Relaxed structures from a DFT study of Ir on Al's site at the 1/2⟨110⟩ edge dislocation in Al (Fm-3m)

They can include metastable forms and reference structures, such as a clean host or a free molecule. Learned potentials proposed many of the starting structures, and made any amorphous part.

The defect in the dipole's cell (Al743Ir), relaxed in PBEsol with the first 502 atoms held:
744
Lattice="44.2214 0 0 0.0733 27.8419 2.4589 0 0 9.8355" pbc="T T T"
Al 5.705 1.381 0.748
Al 17.616 1.38 0.744
Al 8.663 1.494 0.717
Al 11.652 1.538 0.703
Al 14.649 1.497 0.713
Al 35.269 0.74 0.849
Al 29.39 0.795 0.841
Al 38.201 0.826 0.834
Al 26.454 0.918 0.82
Al 41.128 0.952 0.814
Al 23.516 1.069 0.798
Al 44.054 1.094 0.795
Al 2.763 1.239 0.775
Al 20.571 1.227 0.774
Al 29.549 7.71 0.784
Al 26.724 7.805 0.781
Al 23.913 7.932 0.781
Al 43.688 7.966 0.775
Al 2.254 8.104 0.787
Al 21.132 8.079 0.795
Al 18.395 8.247 0.841
Al 4.997 8.258 0.827
Al 32.329 0.727 0.852
Al 7.69 8.405 0.917
Al 15.707 8.394 0.939
Al 10.361 8.413 1.019
Al 13.035 8.398 1.031
Al 7.086 3.719 1.524
Al 16.238 3.718 1.517
Al 10.112 3.793 1.476
Al 13.195 3.79 1.47
Al 33.798 3.027 1.644
Al 27.994 3.139 1.628
Al 30.898 3.052 1.641
Al 36.697 3.073 1.636
Al 39.597 3.172 1.621
Al 25.085 3.265 1.61
Al 42.499 3.298 1.605
Al 1.188 3.435 1.587
Al 22.164 3.411 1.589
Al 4.118 3.578 1.564
Al 19.221 3.568 1.561
Al 25.406 10.202 1.598
Al 22.637 10.352 1.61
Al 3.505 10.539 1.625
Al 19.889 10.521 1.634
Al 22.864 17.443 1.628
Al 20.097 17.596 1.641
Al 6.101 17.719 1.649
Al 17.312 17.719 1.646
Al 8.904 17.8 1.65
Al 11.71 17.828 1.65
Al 14.514 17.8 1.649
Al 6.241 10.697 1.658
Al 17.155 10.689 1.668
Al 8.977 10.79 1.696
Al 11.7 10.8 1.716
Al 14.421 10.78 1.704
Al 11.655 6.036 2.095
Al 8.524 6.027 2.199
Al 14.783 6.018 2.173
Al 5.454 5.922 2.335
Al 17.883 5.912 2.322
Al 32.364 5.342 2.441
Al 29.497 5.393 2.436
Al 35.23 5.352 2.439
Al 38.097 5.42 2.431
Al 26.625 5.492 2.425
Al 40.967 5.527 2.42
Al 23.745 5.62 2.411
Al 43.842 5.652 2.407
Al 2.512 5.784 2.388
Al 20.845 5.761 2.386
Al 24.095 12.63 2.425
Al 21.346 12.799 2.448
Al 24.37 19.717 2.442
Al 1.468 26.739 2.443
Al 22.008 26.727 2.445
Al 4.394 26.88 2.424
Al 19.069 26.879 2.423
Al 7.321 27.003 2.404
Al 16.133 27.007 2.401
Al 4.802 12.976 2.467
Al 18.598 12.964 2.473
Al 7.563 13.094 2.491
Al 10.326 13.146 2.512
Al 13.083 13.143 2.515
Al 15.841 13.085 2.497
Al 21.592 19.866 2.459
Al 4.633 19.992 2.464
Al 18.784 19.995 2.46
Al 7.463 20.091 2.46
Al 10.297 20.148 2.455
Al 13.13 20.15 2.454
Al 15.961 20.096 2.456
Al 27.911 26.417 2.5
Al 24.955 26.569 2.469
Al 42.76 26.595 2.463
Al 22.045 1.147 3.245
Al 1.297 1.166 3.244
Al 4.233 1.311 3.221
Al 19.095 1.305 3.219
Al 7.181 1.444 3.191
Al 16.135 1.446 3.186
Al 10.153 1.526 3.166
Al 13.155 1.528 3.164
Al 28.135 7.753 3.241
Al 25.316 7.866 3.239
Al 0.865 8.034 3.237
Al 22.517 8.003 3.244
Al 33.799 0.723 3.311
Al 30.859 0.752 3.307
Al 36.736 0.776 3.302
Al 27.922 0.852 3.29
Al 39.665 0.886 3.283
Al 24.986 0.992 3.268
Al 42.591 1.023 3.263
Al 3.632 8.179 3.261
Al 19.757 8.16 3.271
Al 6.349 8.34 3.325
Al 17.047 8.333 3.343
Al 22.78 15.08 3.26
Al 20.027 15.244 3.281
Al 6.145 15.385 3.292
Al 17.263 15.379 3.293
Al 8.927 15.467 3.3
Al 11.709 15.494 3.305
Al 14.488 15.464 3.302
Al 26.151 21.96 3.344
Al 23.22 22.108 3.301
Al 3.112 22.243 3.283
Al 20.329 22.245 3.282
Al 5.983 22.359 3.272
Al 8.851 22.444 3.263
Al 14.583 22.448 3.261
Al 17.453 22.364 3.269
Al 11.717 22.477 3.258
Al 9.027 8.428 3.433
Al 11.697 8.394 3.499
Al 14.37 8.41 3.452
Al 11.652 3.796 3.923
Al 2.65 3.506 4.036
Al 20.697 3.488 4.035
Al 17.735 3.647 4
Al 5.596 3.651 4.005
Al 8.59 3.769 3.958
Al 14.726 3.768 3.95
Al 32.348 3.03 4.102
Al 35.247 3.042 4.1
Al 29.447 3.089 4.094
Al 38.147 3.118 4.088
Al 26.541 3.199 4.078
Al 41.047 3.233 4.072
Al 23.627 3.337 4.059
Al 43.952 3.366 4.055
Al 26.798 10.138 4.054
Al 24.019 10.274 4.062
Al 21.261 10.434 4.079
Al 2.13 10.458 4.072
Al 4.874 10.62 4.099
Al 18.521 10.609 4.109
Al 15.787 10.747 4.146
Al 7.609 10.757 4.136
Al 24.239 17.359 4.075
Al 21.483 17.522 4.095
Al 4.702 17.663 4.107
Al 18.706 17.662 4.103
Al 7.502 17.765 4.108
Al 10.307 17.821 4.109
Al 13.113 17.821 4.108
Al 15.914 17.766 4.107
Al 24.828 24.307 4.126
Al 1.567 24.467 4.101
Al 21.895 24.46 4.102
Al 4.472 24.598 4.084
Al 18.979 24.6 4.082
Al 7.372 24.71 4.068
Al 16.072 24.715 4.065
Al 10.271 24.779 4.057
Al 13.17 24.782 4.056
Al 10.341 10.801 4.169
Al 13.059 10.794 4.173
Al 10.096 6.039 4.586
Al 13.213 6.032 4.57
Al 6.968 5.985 4.738
Al 16.353 5.978 4.715
Al 19.376 5.836 4.822
Al 3.973 5.853 4.828
Al 11.724 27.094 4.846
Al 33.797 5.339 4.899
Al 28.062 5.438 4.89
Al 30.931 5.361 4.898
Al 36.663 5.38 4.894
Al 39.532 5.47 4.885
Al 25.187 5.554 4.878
Al 42.403 5.588 4.873
Al 1.063 5.718 4.858
Al 22.299 5.689 4.859
Al 25.473 12.552 4.875
Al 22.72 12.714 4.894
Al 3.424 12.899 4.914
Al 19.973 12.884 4.919
Al 6.181 13.042 4.938
Al 17.221 13.032 4.944
Al 22.986 19.793 4.912
Al 20.191 19.933 4.919
Al 6.047 20.046 4.921
Al 17.374 20.05 4.917
Al 8.88 20.126 4.916
Al 14.546 20.129 4.914
Al 11.713 20.156 4.913
Al 26.432 26.49 4.943
Al 23.481 26.648 4.915
Al 44.226 26.667 4.911
Al 2.931 26.811 4.892
Al 20.538 26.804 4.893
Al 5.857 26.946 4.872
Al 17.601 26.947 4.871
Al 8.787 27.05 4.854
Al 14.664 27.054 4.852
Al 8.945 13.128 4.961
Al 14.462 13.121 4.967
Al 11.705 13.151 4.976
Al 29.393 26.355 4.975
Al 8.663 1.494 5.635
Al 11.652 1.538 5.621
Al 14.649 1.497 5.631
Al 26.454 0.919 5.738
Al 41.128 0.952 5.732
Al 23.516 1.069 5.716
Al 44.054 1.094 5.713
Al 2.763 1.239 5.692
Al 20.571 1.227 5.692
Al 5.705 1.381 5.666
Al 17.616 1.38 5.662
Al 29.549 7.71 5.702
Al 26.724 7.805 5.698
Al 23.913 7.932 5.698
Al 43.688 7.966 5.693
Al 2.254 8.104 5.704
Al 21.132 8.079 5.712
Al 4.997 8.258 5.745
Al 24.154 14.994 5.707
Al 21.405 15.164 5.73
Al 4.758 15.325 5.746
Al 18.647 15.317 5.747
Al 21.772 22.178 5.749
Al 4.548 22.304 5.736
Al 18.89 22.308 5.734
Al 7.418 22.407 5.726
Al 16.018 22.412 5.723
Al 10.284 22.468 5.719
Al 13.15 22.47 5.718
Al 32.329 0.727 5.77
Al 35.269 0.74 5.767
Al 29.39 0.795 5.759
Al 38.201 0.826 5.752
Al 18.395 8.247 5.759
Al 7.69 8.405 5.835
Al 7.536 15.433 5.756
Al 15.876 15.428 5.757
Al 10.318 15.488 5.762
Al 13.099 15.486 5.763
Al 24.678 22.036 5.776
Al 10.361 8.413 5.937
Al 13.035 8.397 5.948
Al 15.707 8.394 5.856
Al 7.086 3.719 6.442
Al 16.238 3.718 6.435
Al 10.112 3.792 6.393
Al 13.195 3.789 6.388
Al 27.994 3.139 6.546
Al 39.597 3.172 6.539
Al 25.085 3.265 6.528
Al 42.499 3.298 6.522
Al 1.188 3.435 6.505
Al 22.164 3.411 6.507
Al 4.118 3.578 6.481
Al 19.221 3.568 6.479
Al 25.406 10.202 6.516
Al 22.637 10.352 6.528
Al 3.505 10.539 6.543
Al 22.864 17.443 6.545
Al 20.435 24.532 6.55
Al 5.922 24.658 6.534
Al 17.525 24.662 6.532
Al 8.822 24.752 6.52
Al 11.72 24.79 6.514
Al 14.621 24.756 6.518
Al 33.798 3.027 6.561
Al 30.898 3.052 6.558
Al 36.697 3.073 6.554
Al 19.889 10.521 6.552
Al 6.241 10.697 6.576
Al 17.155 10.689 6.586
Al 8.977 10.79 6.614
Al 11.7 10.8 6.634
Al 14.421 10.78 6.622
Al 20.097 17.596 6.559
Al 6.101 17.719 6.567
Al 17.312 17.719 6.564
Al 8.904 17.8 6.567
Al 11.71 17.828 6.567
Al 14.514 17.8 6.566
Al 26.307 24.227 6.601
Al 23.359 24.385 6.572
Al 3.02 24.534 6.551
Al 11.655 6.036 7.013
Al 8.525 6.027 7.116
Al 14.782 6.018 7.09
Al 17.883 5.912 7.24
Al 38.097 5.42 7.349
Al 26.625 5.492 7.343
Al 40.967 5.527 7.338
Al 23.745 5.62 7.328
Al 43.842 5.652 7.325
Al 2.512 5.784 7.306
Al 20.845 5.761 7.304
Al 5.454 5.922 7.253
Al 24.095 12.63 7.343
Al 4.394 26.88 7.342
Al 19.069 26.879 7.341
Al 7.321 27.003 7.321
Al 16.133 27.007 7.319
Al 10.255 27.081 7.307
Al 13.195 27.084 7.307
Al 32.364 5.342 7.358
Al 29.497 5.393 7.354
Al 35.23 5.352 7.356
Al 21.346 12.799 7.365
Al 4.802 12.976 7.385
Al 18.598 12.964 7.391
Al 7.563 13.094 7.408
Al 10.326 13.146 7.43
Al 13.083 13.143 7.433
Al 15.841 13.085 7.415
Al 24.37 19.717 7.36
Al 21.592 19.866 7.376
Al 4.633 19.992 7.382
Al 18.784 19.995 7.377
Al 7.463 20.091 7.377
Al 10.297 20.148 7.373
Al 13.13 20.15 7.372
Al 15.961 20.096 7.374
Al 27.911 26.417 7.418
Al 24.955 26.569 7.387
Al 42.76 26.595 7.38
Al 1.468 26.739 7.361
Al 22.008 26.727 7.363
Al 4.233 1.311 8.139
Al 19.095 1.305 8.136
Al 7.181 1.444 8.108
Al 16.135 1.446 8.104
Al 10.153 1.526 8.083
Al 13.154 1.528 8.081
Al 33.799 0.723 8.229
Al 30.859 0.752 8.224
Al 36.736 0.776 8.219
Al 27.922 0.852 8.207
Al 39.665 0.886 8.2
Al 24.986 0.992 8.185
Al 42.591 1.023 8.18
Al 22.045 1.147 8.163
Al 1.297 1.166 8.161
Al 28.135 7.753 8.158
Al 25.316 7.866 8.156
Al 0.865 8.034 8.155
Al 22.518 8.003 8.161
Al 3.632 8.179 8.178
Al 19.757 8.159 8.188
Al 6.349 8.34 8.242
Al 22.78 15.08 8.178
Al 20.027 15.244 8.198
Al 6.145 15.385 8.21
Al 17.263 15.379 8.211
Al 8.927 15.467 8.218
Al 11.709 15.494 8.223
Al 14.488 15.464 8.22
Al 23.22 22.108 8.219
Al 3.112 22.243 8.201
Al 20.329 22.245 8.2
Al 5.983 22.359 8.19
Al 8.851 22.444 8.18
Al 14.583 22.448 8.178
Al 17.453 22.364 8.187
Al 11.717 22.477 8.176
Al 17.047 8.334 8.26
Al 26.151 21.96 8.262
Al 9.026 8.428 8.35
Al 11.697 8.394 8.416
Al 14.37 8.41 8.369
Al 11.652 3.796 8.841
Al 17.735 3.647 8.917
Al 5.597 3.651 8.922
Al 8.59 3.769 8.875
Al 14.726 3.768 8.867
Al 32.348 3.03 9.02
Al 35.247 3.042 9.017
Al 29.447 3.089 9.011
Al 38.147 3.118 9.005
Al 26.541 3.199 8.996
Al 41.047 3.233 8.989
Al 23.627 3.337 8.976
Al 43.952 3.366 8.972
Al 2.649 3.506 8.953
Al 20.697 3.488 8.953
Al 26.798 10.138 8.971
Al 24.019 10.274 8.979
Al 21.261 10.434 8.996
Al 2.13 10.458 8.99
Al 4.874 10.62 9.017
Al 18.522 10.609 9.026
Al 24.239 17.359 8.993
Al 21.483 17.522 9.012
Al 4.702 17.663 9.024
Al 18.706 17.662 9.021
Al 7.502 17.765 9.025
Al 10.307 17.821 9.026
Al 13.113 17.821 9.025
Al 15.914 17.766 9.024
Al 24.828 24.307 9.044
Al 1.567 24.467 9.018
Al 21.895 24.46 9.019
Al 4.472 24.598 9.001
Al 18.979 24.6 8.999
Al 7.372 24.71 8.985
Al 16.072 24.715 8.983
Al 10.271 24.779 8.975
Al 13.17 24.782 8.974
Al 15.787 10.747 9.063
Al 7.609 10.757 9.053
Al 10.341 10.801 9.086
Al 13.059 10.794 9.09
Al 10.095 6.039 9.503
Al 13.213 6.032 9.488
Al 16.352 5.978 9.631
Al 19.376 5.836 9.739
Al 3.973 5.853 9.745
Al 6.968 5.985 9.654
Al 33.797 5.339 9.816
Al 28.062 5.438 9.807
Al 30.931 5.361 9.815
Al 36.663 5.38 9.811
Al 39.532 5.47 9.802
Al 25.187 5.554 9.795
Al 42.403 5.588 9.79
Al 1.063 5.718 9.775
Al 22.299 5.689 9.777
Al 25.473 12.552 9.792
Al 22.72 12.714 9.812
Al 3.424 12.899 9.832
Al 19.973 12.884 9.837
Al 22.986 19.793 9.829
Al 20.191 19.933 9.836
Al 6.047 20.046 9.838
Al 17.374 20.05 9.834
Al 8.88 20.126 9.833
Al 14.546 20.129 9.831
Al 11.713 20.156 9.83
Al 23.481 26.648 9.833
Al 44.226 26.667 9.828
Al 2.931 26.811 9.81
Al 20.538 26.804 9.81
Al 5.857 26.946 9.79
Al 17.601 26.948 9.788
Al 8.787 27.05 9.771
Al 11.724 27.094 9.764
Al 14.664 27.054 9.77
Al 6.181 13.042 9.855
Al 17.221 13.032 9.861
Al 8.945 13.128 9.878
Al 14.462 13.122 9.884
Al 11.705 13.151 9.893
Al 29.393 26.355 9.893
Al 26.432 26.49 9.86
Al 24.154 14.994 10.624
Al 21.405 15.164 10.648
Al 7.418 22.407 10.643
Al 16.018 22.412 10.64
Al 10.284 22.468 10.636
Al 13.15 22.47 10.635
Al 4.758 15.325 10.664
Al 18.647 15.317 10.664
Al 7.536 15.433 10.673
Al 15.876 15.428 10.674
Al 10.318 15.488 10.68
Al 13.099 15.486 10.681
Al 24.677 22.036 10.693
Al 21.772 22.178 10.667
Al 4.548 22.304 10.654
Al 18.89 22.308 10.651
Al 17.525 24.662 11.449
Al 8.822 24.751 11.437
Al 11.72 24.79 11.431
Al 14.621 24.756 11.435
Al 26.307 24.227 11.519
Al 23.359 24.385 11.489
Al 3.02 24.534 11.468
Al 20.435 24.532 11.468
Al 5.922 24.658 11.452
Al 10.255 27.081 12.225
Al 13.195 27.084 12.224
Al 32.382 7.666 0.786
Al 35.217 7.672 0.787
Al 38.045 7.736 0.782
Al 40.873 7.842 0.776
Al 31.09 17.023 1.538
Al 33.847 16.991 1.536
Al 30.994 10.008 1.591
Al 33.803 9.991 1.596
Al 36.603 10.048 1.595
Al 28.194 10.083 1.593
Al 39.399 10.117 1.597
Al 42.196 10.235 1.596
Al 0.75 10.382 1.605
Ir 36.511 16.962 1.585
Al 28.352 17.11 1.57
Al 39.19 17.127 1.588
Al 25.613 17.273 1.603
Al 41.974 17.301 1.624
Al 0.517 17.455 1.639
Al 3.303 17.599 1.646
Al 35.148 19.313 2.221
Al 32.486 19.394 2.19
Al 37.768 19.347 2.324
Al 29.8 19.411 2.288
Al 32.404 12.321 2.398
Al 29.628 12.377 2.401
Al 35.192 12.368 2.401
Al 37.965 12.436 2.41
Al 26.856 12.483 2.41
Al 40.747 12.506 2.419
Al 43.509 12.661 2.43
Al 2.045 12.821 2.446
Al 27.108 19.548 2.391
Al 40.461 19.567 2.414
Al 43.235 19.729 2.461
Al 1.811 19.866 2.466
Al 30.884 26.306 2.529
Al 33.886 26.27 2.531
Al 36.864 26.333 2.516
Al 39.816 26.445 2.486
Al 30.965 7.68 3.245
Al 33.797 7.659 3.247
Al 36.631 7.697 3.241
Al 39.464 7.782 3.238
Al 42.284 7.902 3.234
Al 33.772 14.637 3.206
Al 31.034 14.681 3.198
Al 36.556 14.748 3.182
Al 28.282 14.772 3.213
Al 39.343 14.772 3.247
Al 25.528 14.912 3.235
Al 42.079 14.938 3.257
Al 0.607 15.103 3.269
Al 3.37 15.256 3.282
Al 41.552 21.97 3.32
Al 0.236 22.113 3.297
Al 38.581 21.823 3.376
Al 35.475 21.744 3.522
Al 29.191 21.822 3.456
Al 32.352 21.764 3.578
Al 35.179 17.013 3.944
Al 32.464 16.995 3.981
Al 29.723 17.058 4.013
Al 37.858 17.067 3.983
Al 26.984 17.187 4.046
Al 29.593 10.04 4.052
Al 32.397 9.993 4.052
Al 35.202 10.001 4.05
Al 38.004 10.065 4.051
Al 40.801 10.172 4.055
Al 43.586 10.307 4.06
Al 40.588 17.207 4.055
Al 43.355 17.381 4.094
Al 1.908 17.53 4.102
Al 39.925 24.172 4.139
Al 42.87 24.322 4.118
Al 30.815 24.032 4.208
Al 33.906 24.002 4.225
Al 36.944 24.047 4.187
Al 27.794 24.15 4.161
Al 33.812 19.389 4.65
Al 31.143 19.387 4.686
Al 36.463 19.391 4.78
Al 28.457 19.465 4.803
Al 39.122 19.48 4.838
Al 31.014 12.342 4.86
Al 33.798 12.32 4.865
Al 28.239 12.424 4.863
Al 36.578 12.36 4.865
Al 39.358 12.447 4.879
Al 42.13 12.581 4.885
Al 0.669 12.739 4.896
Al 25.746 19.633 4.881
Al 41.847 19.645 4.896
Al 0.413 19.8 4.924
Al 3.22 19.931 4.923
Al 41.29 26.52 4.931
Al 32.384 26.275 4.99
Al 35.379 26.29 4.987
Al 38.343 26.382 4.958
Al 35.178 14.69 5.627
Al 32.381 7.664 5.706
Al 35.216 7.674 5.703
Al 38.047 7.737 5.699
Al 40.875 7.84 5.694
Al 29.66 14.72 5.665
Al 32.416 14.664 5.658
Al 26.902 14.834 5.681
Al 37.936 14.753 5.651
Al 40.699 14.861 5.711
Al 43.451 15.02 5.723
Al 1.99 15.179 5.733
Al 1.675 22.179 5.749
Al 27.649 21.885 5.846
Al 40.082 21.903 5.797
Al 43.012 22.042 5.764
Al 37.051 21.792 5.917
Al 30.776 21.781 5.987
Al 33.897 21.758 6.039
Al 33.8 17.004 6.449
Al 30.996 10.011 6.512
Al 33.8 9.988 6.514
Al 36.603 10.03 6.513
Al 28.196 10.085 6.512
Al 39.402 10.111 6.515
Al 42.194 10.239 6.516
Al 0.749 10.383 6.525
Al 31.083 17.03 6.459
Al 36.519 17.032 6.47
Al 28.346 17.111 6.488
Al 39.247 17.139 6.518
Al 25.612 17.273 6.521
Al 41.986 17.3 6.541
Al 0.527 17.455 6.557
Al 3.304 17.599 6.564
Al 29.295 24.079 6.641
Al 38.446 24.113 6.62
Al 41.405 24.253 6.584
Al 0.11 24.396 6.566
Al 32.351 24.015 6.683
Al 35.432 24.009 6.673
Al 32.46 19.42 7.119
Al 29.791 19.413 7.207
Al 35.124 19.36 7.176
Al 32.407 12.331 7.318
Al 35.187 12.336 7.324
Al 29.627 12.383 7.32
Al 37.969 12.399 7.332
Al 26.855 12.483 7.327
Al 40.742 12.52 7.338
Al 43.509 12.667 7.348
Al 37.792 19.408 7.29
Al 27.103 19.547 7.31
Al 40.491 19.583 7.34
Al 2.046 12.82 7.363
Al 43.243 19.729 7.375
Al 1.816 19.866 7.385
Al 30.883 26.306 7.443
Al 33.885 26.271 7.45
Al 36.863 26.326 7.434
Al 39.819 26.451 7.403
Al 31.058 14.696 8.123
Al 33.818 14.672 8.127
Al 36.557 14.691 8.091
Al 28.284 14.77 8.129
Al 30.965 7.681 8.162
Al 33.799 7.664 8.165
Al 36.631 7.7 8.16
Al 39.461 7.787 8.156
Al 42.283 7.902 8.152
Al 39.296 14.803 8.168
Al 25.53 14.911 8.155
Al 42.055 14.951 8.181
Al 0.604 15.1 8.186
Al 3.37 15.255 8.201
Al 41.558 21.984 8.233
Al 0.236 22.114 8.215
Al 38.588 21.85 8.3
Al 29.188 21.827 8.37
Al 32.334 21.781 8.507
Al 35.476 21.757 8.457
Al 32.47 17.029 8.922
Al 29.724 17.056 8.928
Al 29.595 10.043 8.97
Al 32.398 9.996 8.972
Al 35.205 10.005 8.973
Al 37.999 10.069 8.974
Al 40.799 10.176 8.974
Al 43.584 10.311 8.977
Al 35.183 17.003 8.974
Al 37.855 17.068 9.012
Al 26.983 17.185 8.964
Al 40.585 17.231 8.999
Al 43.353 17.377 9.008
Al 1.908 17.528 9.022
Al 42.874 24.328 9.034
Al 30.809 24.039 9.124
Al 33.899 24.009 9.146
Al 36.947 24.047 9.109
Al 27.794 24.151 9.079
Al 39.932 24.184 9.063
Al 31.127 19.407 9.611
Al 33.792 19.438 9.568
Al 36.46 19.311 9.703
Al 28.453 19.462 9.722
Al 31.017 12.349 9.775
Al 33.797 12.321 9.778
Al 28.239 12.424 9.781
Al 36.578 12.4 9.794
Al 39.355 12.451 9.795
Al 42.126 12.59 9.8
Al 0.669 12.74 9.814
Al 39.141 19.53 9.764
Al 25.745 19.633 9.799
Al 41.858 19.66 9.821
Al 0.412 19.796 9.842
Al 3.221 19.93 9.843
Al 32.378 26.277 9.91
Al 35.378 26.294 9.906
Al 38.346 26.386 9.877
Al 41.292 26.522 9.851
Al 29.666 14.719 10.576
Al 32.444 14.675 10.576
Al 35.198 14.717 10.595
Al 26.906 14.834 10.601
Al 37.913 14.786 10.617
Al 40.672 14.871 10.629
Al 43.444 15.02 10.635
Al 1.986 15.179 10.653
Al 40.091 21.92 10.723
Al 43.01 22.046 10.681
Al 1.675 22.178 10.666
Al 37.042 21.734 10.836
Al 27.651 21.885 10.763
Al 30.762 21.792 10.911
Al 33.903 21.771 10.971
Al 38.433 24.1 11.538
Al 41.408 24.256 11.509
Al 0.112 24.397 11.486
Al 32.351 24.014 11.603
Al 35.447 24.006 11.585
Al 29.296 24.081 11.561
